Computed values

Task: estimate the r2SCAN meta-GGA result for Mn7Co (Im-3m).
Answer: average atomic basin volume of manganese from Bader analysis 13.8 Å3 and average atomic basin volume of cobalt from Bader analysis 14.8 Å3

Task: estimate the r2SCAN meta-GGA result for Ba3Al5 (P63/mmc).
Answer: absorptive part ε_2 of the interband dielectric function averaged from 800 to 2500 nm 29

Task: estimate the r²SCAN+rVV10 result for Ta2O5 (C2/m).
Answer: Ta 5d orbital occupancy per atom 2.3, occupied Ta 5d band centre relative to the VBM -4.13 eV, O 2p orbital occupancy per atom 4.9 and occupied O 2p band centre relative to the VBM -2.81 eV

Task: estimate the r²SCAN+rVV10 shifted to the HSE06 gap result for K2ZrS4 (Pbca).
Answer: n_a(589 nm) 2.53, refractive index n along [010] at λ = 589 nm 2.38 and refractive index n_c at 589 nm 2.29

Q: What does r²SCAN+rVV10 give for ordered YTe0.8S0.2 (I4/mmm)?
A: The ΔH_f is -1.67 eV per atom.

Task: estimate the r²SCAN+rVV10 result for C13H20N2O5 (C2/c).
Answer: electron effective mass m_e* along the b direction 1.6 m_e, m_e*[001] 3.0 m_e and electron effective mass perpendicular to the bc plane 16 m_e

Task: estimate the r2SCAN meta-GGA result for Ag5Zn7 (C2/m).
Answer: C_abs/V of a small sphere in water (400–700 nm) 13 μm²/μm³ and C_abs/V of a small sphere in water (700–1350 nm) 1.7 μm²/μm³

Q: What does r²SCAN+U give for Sr2FeAl3O8 (P21)?
A: The net spin moment is 0.00 μB/atom.

Task: estimate the r2SCAN meta-GGA result for IrPd4Pt4 (I4/mmm).
Answer: orbital-resolved DOS at E_F for Ir 5d (eV⁻¹ per Ir atom) 2.24, orbital-resolved DOS at E_F for Pd 4d (eV⁻¹ per Pd atom) 1.11 and orbital-resolved DOS at E_F for Pt 5d (eV⁻¹ per Pt atom) 1.29

Task: estimate the HSE06 hybrid DFT result for CsAcAu2Sb2 (P-3m1).
Answer: calculated E_g^SOC 0.00 eV

Task: estimate the r²SCAN+rVV10 result for K2Sc2HfTe6 (C2/m).
Answer: calculated smallest direct band-gap energy E_g,dir 1.35 eV and calculated E_g^SOC 0.44 eV

Task: estimate the r2SCAN meta-GGA result for Ti6Ga2N (I4/mmm).
Answer: N(E_F) 0.65 per eV per atom

Task: estimate the HSE06 hybrid DFT result for CuMnAu2O6 (C2/c).
Answer: calculated E_gap 1.02 eV

Task: estimate the r²SCAN+rVV10 result for Ca2InBi2 (P63/mmc).
Answer: ΔH_f -0.69 eV per atom

Q: What does r2SCAN meta-GGA give for HoErCF2 (P3m1)?
A: The conduction-band effective mass is 0.54 m_e.

Q: What does r2SCAN meta-GGA give for Ti5Ta4Nb2 (P-1)?
A: The DOS(E_F) (with SOC) is 1.42 per eV per atom and the cohesive energy including spin-orbit coupling is 5.95 eV per atom.

Q: What does r²SCAN+rVV10 give for TcH3C2O2Cl2 (P-1)?
A: The largest sphere-integrated spin magnetisation is 0.79 μB.

Task: estimate the r²SCAN+rVV10 result for Y8Pt3Te4S (R-3m).
Answer: (ρλ)_max (worst transport axis) 42.1 ×10⁻¹⁶ Ω m²

Task: estimate the r2SCAN meta-GGA result for Y2Sc2BiP (I4mm).
Answer: average partial charge on yttrium by Bader partitioning 1.25 e, average partial charge on scandium by Bader partitioning 1.00 e, average partial charge on bismuth by Bader partitioning -2.19 e and average partial charge on phosphorus by Bader partitioning -2.31 e

Task: estimate the HSE06 hybrid DFT result for SrSnSe2 (Cm).
Answer: calculated smallest direct band-gap energy E_g,dir 0.70 eV, calculated E_g^SOC 0.67 eV and calculated direct gap E_g,dir with spin-orbit coupling included 0.67 eV

Q: What does r²SCAN+rVV10 give for Y3BBi (Pm-3m)?
A: The volume is 25.3 Å³ per atom.

Q: What does r²SCAN+U+rVV10 give for MnC4H4O4·4H2O (P-1)?
A: The m_h* (∥ a) is 4.2 m_e, the effective mass of holes at 14° to the ac-plane normal is 17 m_e and the hole effective mass at 17° from the normal to the ab plane is 36 m_e.

Q: What does r2SCAN meta-GGA give for Mg2Rh3Ir3B4 (Pm)?
A: The N(E_F) is 0.18 per eV per atom.

Task: estimate the r2SCAN meta-GGA result for Ga3Al11 (Immm).
Answer: Re(ε) at 633 nm -45 and imaginary dielectric function ε_2(633 nm) 33